Computed values

According to r2SCAN molecular dynamics, the recoil ejection of H2O from the surface of rearranged form of amorphous SiO2 with free OH, then modified (added HCl: 2.8 per nm²) (kick along the outward normal to the group H2O as a whole, which has no covalent bonds to the surface and whose O lies 0.83 Å below the highest atom, 1.45 nm² cell at 0 K, one trajectory after a recoil of 1.018 eV) (remark: may be off, as the trajectory didn't conserve energy well; a learned potential made the glass) has a magnetisation integrated within the H$_{2}$O group's atomic spheres at t = 133.3 fs of 0.00 μ_B and a magnetisation integrated within the H$_{2}$O group's atomic spheres at t = 158.8 fs of 0.00 μ_B.